{"formula": "Mo2Te3Se", "sg": "P3m1", "xc": "strained cells' levels (r²SCAN, without spin-orbit coupling)", "deformation potential constant E_1 for electrons [eV]": 1.7}
{"formula": "Lu3Au3Sb4", "sg": "I-43d", "xc": "strained cells' levels (r²SCAN, without spin-orbit coupling)", "deformation potential constant E_1 for electrons [eV]": 1.6}
{"formula": "Sc4SeS5", "sg": "Cm", "case": "temperature: 600, bands: hse06, carriers: electrons, doping: 19", "xc": "strained cells' levels (r²SCAN, without spin-orbit coupling)", "deformation potential constant E_1 for electrons [eV]": 3.2}
{"formula": "B1 CdS", "xc": "strained cells' levels (r²SCAN, without spin-orbit coupling)", "deformation potential constant E_1 for electrons [eV]": 3.0}
{"formula": "Ag2GaAlSe2S2", "sg": "C2", "xc": "strained cells' levels (r²SCAN, without spin-orbit coupling)", "deformation potential constant E_1 for electrons [eV]": 5.3}
{"formula": "LaIrO3", "sg": "Pnma", "xc": "strained cells' levels (r²SCAN, without spin-orbit coupling)", "deformation potential constant E_1 for electrons [eV]": 5.5}
{"formula": "BiTaO4", "sg": "Pnna", "case": "temperature: 600, bands: hse06, carriers: electrons, doping: 19", "xc": "strained cells' levels (r²SCAN, without spin-orbit coupling)", "deformation potential constant E_1 for electrons [eV]": 1.6}
{"formula": "Bi2ScS4Cl", "sg": "C2/m", "xc": "strained cells' levels (r²SCAN, without spin-orbit coupling)", "deformation potential constant E_1 for electrons [eV]": 1.8}